| compound | symmetry | system | theory | remark | result |
|---|---|---|---|---|---|
| monoclinic Al7InN8 | Cm, #8 | B at the Al position, ordered alloy, Wyckoff position 4b, coordinated by 4 N at an average distance of 1.89 Å | DD-RSH-CAM | - | B–N nearest-neighbour bond length for charge +4 1.44 Å; B dopant offset from the lattice site at q = +4 0.56 Å; B–N nearest-neighbour bond length for charge +3 1.46 Å; B dopant offset from the lattice site at q = +3 0.51 Å; B–N nearest-neighbour bond length for charge +1 1.50 Å; B dopant offset from the lattice site at q = +1 0.57 Å |
| a-Si:H (10% H, H12Si108 cell) | - | one H2O molecule, at rest in the lowest-energy site of one cell, centered 2.81 Å from the nearest atom of the pristine glass, shortest contact H–Si 2.52 Å | r2SCAN+rVV10 | a learned potential made the glass; for the intact gas, which may also react with the glass | highest harmonic frequency of the guest (host atoms fixed) 3670 cm⁻¹; rigid-host harmonic frequency ω of guest mode 2 (in descending order of frequency) 3580 cm⁻¹; 3rd highest guest harmonic frequency in the frozen-host approximation 1540 cm⁻¹; ω_harm of the guest (4th highest mode, fixed host) 330 cm⁻¹; ω_harm of the guest (5th highest mode, fixed host) 270 cm⁻¹; ω_harm of the guest (6th highest mode, fixed host) 210 cm⁻¹ |
| AlN | - | Al monovacancy neighboring O at the N position, charge 0, spin 1, about Cs symmetry, nucleus: Al with 4 N at 1.82 to 1.92 Å, 3.14 Å from the atom with the most spin, mean of 2 alike | DD-PBE0 on HSE06 geometries | - | aluminum-27 nuclear quadrupole coupling eQV_zz/h -6.60 MHz; spin density integrated over the atom's Voronoi cell -0.003 electrons |
| 2×1-reconstructed Si(100) with both atoms of each dimer terminated by one H apiece | - | reaction Si-H* + SiCl4 → Si-Cl* + SiHCl3, 1.18 nm² surface unit cell, gas-phase pressure of 10 Pa | transition-state theory on rev-vdW-DF2//r2SCAN+rVV10 | this method missed its lab check on sticking probabilities | Arrhenius parameter E_a for the rate constant from the adsorbed state at 250 °C 1.51 eV; base-10 logarithm of the unimolecular rate constant from the adsorbed state in s⁻¹ at 250 °C -2.5; log10(k_rev/s⁻¹) at 250 °C -3.7; log10 of the reactive uptake coefficient at 250 °C -16.3 |
| interstitial H in amorphous In-Ga-O with an In/Ga atomic ratio of 1/2 | - | site with 2 Ga neighbours, averaged over 4 sites | HSE06 | a learned potential made the glass; probably too shallow; leaves out levels buried in the valence band | position of the filled H Kohn–Sham state relative to the CBM at charge -1 -2.37 eV |
| gas-phase reaction W(C6H6)(CO)3 → W(CO)3 + C6H6 | - | - | r2SCAN-D4//PBE0-D3(BJ) | not checked against measurements | DH_298 (bond dissociation enthalpy) 307.9 kJ mol⁻¹ |
| InGaZnO4 | P2/m | Hf on In's site next to a vacancy of Zn, Ga and Zn ordered in rows, charge 0, spin 1/2, on the In site with 6 O at a mean 2.19 Å, about C1 symmetry, nucleus: Hf with 7 O at 2.00 to 2.44 Å, part of the defect, 4.31 Å from the atom with the most spin | r2SCAN on HSE06 geometries | this charge is never the stable one | spin density integrated over the atom's Voronoi cell 0.000 electrons |
| gaseous ZnEt2(thf) | - | name: diethyl(tetrahydrofuran)zinc | r2SCAN-D4//ωB97X-D3(BJ) | not checked against measurements; the ion is at best metastable; a dipole-bound anion wouldn't show in this basis | adiabatic electron affinity EA_ad (anion fragments into a weakly bound complex) -0.40 eV |
| CH3CH2CH2* → CH3CH2CH* + H* on Mo(321) | - | - | RPBE//rev-vdW-DF2 | not checked against measurements | ΔE of reaction with adsorbates at infinite separation 0.06 eV |
| yttrium and tantalum co-doped ZrO2, monoclinic P21/c polymorph, 6.25% and 6.25% of cation sites respectively | - | epitaxial constraint: polar phase (001), biaxial strain -2%, orientation of lowest energy for this phase, 1 SQS, Zr28Y2Ta2O64 | r²SCAN | not checked against measurements | pseudocubic lattice parameter, shortest axis 4.978 Å; intermediate pseudocubic lattice parameter 5.184 Å; max(a_pc, b_pc, c_pc) 5.406 Å |
| gaseous RhOCl | - | name: chlorooxorhodium | binary-encounter-Bethe (BEB) theory on Hartree-Fock orbitals with an ωB97M-V threshold | not checked against measurements; its ionization threshold is unsure; Hartree-Fock's electronic state may differ from DFT's | total electron ionization cross section at 100 eV 9.09 Å²; total electron ionization cross section at 200 eV 7.53 Å²; total electron ionization cross section at 500 eV 4.60 Å²; total electron ionization cross section at 1000 eV 2.84 Å² |
| gas-phase reaction V(SH)4 → V(SH)3 + SH | - | - | a collision-limit estimate on r2SCAN-D4//PBE0-D3(BJ) | not checked against measurements | upper-limit estimate of log10(k_∞ / s⁻¹) at T = 200 °C -12.4; upper-limit estimate of log10(k_∞ / s⁻¹) at T = 300 °C -7.1; upper-limit estimate of log10(k_∞ / s⁻¹) at T = 400 °C -3.3 |